Computed values

When CsCdPbAs2 in C2/m is calculated with r²SCAN+rVV10, the E_above_hull is 35 meV atom⁻¹, the cohesive energy (E_coh) is 2.63 eV atom⁻¹, the mass density is 6.51 g/cm³ and the ΔE_f with SOC is -0.350 eV atom⁻¹.

We ran r2SCAN meta-GGA on Zn₄NbZr in F4̄3m, no. 216 and found that its bulk modulus K is 131 GPa.